PBEsol predicts that L10 CoNi has a volume of 10 Å³ per atom.
PBEsol gives the Al<sub>Ga</sub> defect in trigonal Tb<sub>3</sub>Mn<sub>3</sub>Ga<sub>2</sub>Si (P31m) (1 out of 6) a density of states within about 0.4 eV of the Fermi level of 2.853 states/eV per atom, a spin polarisation near the Fermi level of -76.29 %, a net spin moment of the cell of 75.76 μB and a largest spin moment on one atom of 5.926 μB.
r2SCAN gives the Cd<sub>Ti</sub> defect in trigonal TiSi<sub>2</sub> (P3<sub>2</sub>12) (1 out of 9) a lattice constant a of 4.750 Å, a lattice constant c of 6.589 Å, a mean distance from the doped site to its 10 nearest neighbours of 2.827 Å and a change in volume per atom of 2.342 %.
N12 predicts that monoclinic Y<sub>5</sub>Ga<sub>3</sub>Ge (Cm) has a density of states within about 0.4 eV of the Fermi level of 0.745 states/eV per atom.
r2SCAN+D3(BJ) predicts that a nanosheet of monoclinic Sn<sub>4</sub>GeS<sub>4</sub>Se<sub>6</sub> (Cm) (1 layer thick) has an electron affinity of 5.4 eV.
rev-vdW-DF2 gives the Na<sub>Hf</sub> defect in rock-salt HfC (Fm-3m) (1 out of 16) a density of states within about 0.4 eV of the Fermi level of 0.260 states/eV per atom.
PBEsol gives the N<sub>i</sub>[0] defect in trigonal Sc<sub>2</sub>InAl<sub>3</sub>N<sub>6</sub> (P-3m1) (48-atom supercell, referenced to the pure elements) a defect formation energy of 3.9 eV.
HSE06 gives the P<sub>S</sub> defect (site 1 of 2) in monoclinic Ag<sub>2</sub>Ga<sub>2</sub>S<sub>3</sub>Te (C2) (1 out of 12) (remark: doubtful) a net spin moment of the cell of 1 μB.